First-principles data

With transition-state theory on ωB97M-V//r²SCAN+rVV10, we obtain for the reaction O-H* + O-GeF3* → (O)2GeF2* + HF (later ligand exchange; following O-H* + GeF4 → O-GeF3* + HF; the grafted Ge is bonded to one O and one OH of the surface) on amorphous SiO2 with 4.1 OH per nm² (1.45 nm² cell) (remark: r2SCAN+rVV10 missed its lab check on barriers; one patch of a glass that a learned potential made) a lg(k/s⁻¹) at 100 °C of -0.2, a lg(k/s⁻¹) at 200 °C of 2.5, a lg(k/s⁻¹) at 300 °C of 4.2 and a lg(k/s⁻¹) at 400 °C of 5.4. With transition-state theory on r²SCAN+rVV10, we obtain for the etch step (*Ge)2GeF2 + HF(g) + HF(g) → (*Ge)GeF3 + *GeH + HF(g) (HF breaking the Ge-Ge back bond, with a second HF as the proton's relay; once the site has reacted with 1 HF) on Ge(111), with one H on each top Ge atom (1.25 nm² cell) (remark: this method missed its lab check on barriers; a lower path may exist) a log10 k (k in s⁻¹, reaction from the adsorbed state, 25 °C) of -25.0, a log10 k (k in s⁻¹, reaction from the adsorbed state, 250 °C) of -9.4 and a log10 k (k in s⁻¹, reaction from the adsorbed state, 600 °C) of -1.1. With transition-state theory on rev-vdW-DF2//r²SCAN+rVV10, we obtain for the etch step (*N)2(*NH)Si(NH2) + HF(g) + H2O(g) → (*N)2SiF(NH2)···*NH2 + H2O(g) (HF adding across the Si-N back bond (to *NH), with H2O as the proton's relay) on β-Si3N4(0001) with a NH2 coverage of 6.0 nm⁻² and a NH coverage of 6.0 nm⁻² (A = 1.50 nm² per surface cell) (remark: r2SCAN+rVV10 missed its lab check on barriers; a lower path may exist; the products lie above the transition state) a log10 of the surface reaction rate constant in s⁻¹ at 25 °C, from the adsorbed state of -10.2, a log10 of the surface reaction rate constant in s⁻¹ at 250 °C, from the adsorbed state of -0.6 and a log10 of the surface reaction rate constant in s⁻¹ at 600 °C, from the adsorbed state of 4.5. Calculations on the reaction CH3* + H* → CH4(g) (recombinative desorption) at two top atoms that face each other across a trough (Si-CH3 and Si-H) on hydrogen-passivated silicon (110) surface outside the reaction site (lateral cell area of 1.25 nm²) with transition-state theory on HSE06-D3(BJ)//r²SCAN+rVV10 (remark: r2SCAN+rVV10 missed its lab check on barriers) yield a log₁₀ of the first-order rate constant for crossing the barrier from the start of the path, in s⁻¹, at 400 °C of -8.4, a log₁₀ of the first-order rate constant for crossing the barrier from the start of the path, in s⁻¹, at 600 °C of -3.4, a log₁₀ of the first-order rate constant for crossing the barrier from the start of the path, in s⁻¹, at 800 °C of -0.2 and a log₁₀ of the first-order rate constant for crossing the barrier from the start of the path, in s⁻¹, at 1000 °C of 1.9. With transition-state theory on r²SCAN+rVV10, we obtain for the reaction O-H* + TaF5 → O-TaF4* + HF (first ligand exchange) on hydroxylated α-Al2O3(0001) with 15.3 bridging OH per nm² (lateral cell size 1.37 nm²) (remark: this method missed its lab check on barriers) a base-10 logarithm of the forward reaction rate constant (s⁻¹) from the adsorbed complex at 100 °C of 3.5, a base-10 logarithm of the forward reaction rate constant (s⁻¹) from the adsorbed complex at 200 °C of 5.1, a base-10 logarithm of the forward reaction rate constant (s⁻¹) from the adsorbed complex at 300 °C of 6.2 and a base-10 logarithm of the forward reaction rate constant (s⁻¹) from the adsorbed complex at 400 °C of 6.9.